First-principles data

transition-state theory on rev-vdW-DF2//r2SCAN+rVV10 predicts that the reaction O-H* + SiHCl3 → O-SiHCl2* + HCl on non-crystalline SiO2 with 4.1 surface OH groups per square nanometer (1.45 nm² periodic slab, gas held at 10 Pa) (remark: this method missed its lab check on sticking probabilities; one patch of a glass that a learned potential made; the adsorbed and transition states count from slightly different forms of the surface; the reference surface relaxed to a lower form; the slab has a lower form) has an Arrhenius activation energy of the surface reaction starting from the adsorbed state at 250 °C of 0.76 eV and a log10 of the rate constant from the adsorbed state in s⁻¹ at 250 °C of 3.0.